Calculated properties

According to DFT-HSE06, N on Si's site with added H near the interface of SiO2 on Si(001) (model 3) (7.3 Å into the Si from interface 1) (remark: one site in one model; the passivant doesn't stay bonded at the defect) has a net spin moment of the cell at charge 0 of 0.00 Bohr magnetons. According to DFT-HSE06, Fe migration by the interstitial mechanism in wurtzite ZnO (space group P63mc) (path: the lowest for long-range travel within one plane, charge +2) (remark: a rival form or path lies close; the supercell may bias an open shell's anisotropy; not checked against measurements) has a lowest principal component of the activation elastic dipole tensor, transition state minus the orientation average of the ground state (positive if the crystal expands) of 0.7 eV, a second-largest eigenvalue of the migration dipole tensor P_sad − ⟨P_gs⟩, ground state averaged over its orientations, positive sign for dilation of 3.1 eV and a maximum eigenvalue of the elastic dipole difference P_saddle − ⟨P_gs⟩, with ⟨ ⟩ the average over orientations (positive = expansive) of 5.4 eV. At the r2SCAN+rVV10 level, the etch step *GaF2 + HF(g) → *GaF2-F + H (on 1 N) (HF splitting its H-F bond) on GaN (0001) slab carrying 0.75 F per top Ga (1.05 nm² cell) (remark: the polar slab has an unscreened field) shows a net Bader charge on the reacting N atom at the saddle point of -1.65 e, a net Bader charge on the reacting Ga atom at the saddle point of 1.85 e, a net Bader charge on the reacting F atom at the saddle point of -0.70 e and a net Bader charge on the reacting H atom at the saddle point of 0.61 e. At the binary-encounter-Bethe (BEB) theory on G0W0 levels//ωB97X-D3(BJ) level, gaseous ZrCl4(NMe3) (name: tetrachloro(trimethylamine)zirconium) (remark: not checked against measurements) shows an electron-impact TICS at 100 eV of 28.1 Å², an electron-impact TICS at 200 eV of 21.9 Å², an electron-impact TICS at 500 eV of 12.7 Å² and an electron-impact TICS at 1000 eV of 7.63 Å². According to RPBE//r2SCAN+rVV10, the ligand transfer F* + BI3 → I* + BFI2, which hands I to a top Al atom (originally bonded to 3 O and 3 F) on fluorinated α-Al2O3(0001), with 15.3 F per nm² (1.37 nm² cell) (remark: not checked against measurements; a surface atom is also pulled from its site; the product has a lower form) has an E_rxn, isolated reactants to isolated products of 1.38 eV and a ΔE_des of the gaseous product of -0.32 eV. According to HSE06 on r2SCAN+rVV10 geometries, monoclinic (P21/c) HfO2 with La on 12.5% of the cation sites and compensating vacancies on 3.12% of the O sites, with the dopants filling adjacent cation planes in turn, normal to the polar phase's b axis (stress-free, Hf28La4O62 cell) (remark: not checked against measurements) has a total energy difference with respect to the polar Pca2_1 polymorph of -36.8 meV per formula unit. At the r2SCAN+rVV10 on rev-vdW-DF2 geometries level, an ordered monolayer of the thiol C2H6S (R-SH → RS* + ½ H2, R = ethyl) on uncoated RuAl(110) substrate (5.32 molecules per nm², 2 per cell) (remark: not checked against measurements; r2SCAN+rVV10's magnetism here may be an artefact) shows a SAM formation energy per molecule vs the unfunctionalized surface and gas-phase precursor (negative if exothermic) of -2.21 eV and a work function Φ of the uncoated substrate of 4.81 eV. At the LAK on r2SCAN geometries level, an O atom (bonded to 1 In, 1 Ga and 2 Zn at 1.85 to 2.19 Å) in a-InGaZnO (In:Ga:Zn = 2:3:1) (defect-free, quenched sample 3) (remark: such values missed their lab check; a learned potential made the glass) shows a ¹⁷O quadrupole coupling constant (C_Q) of -2.76 MHz.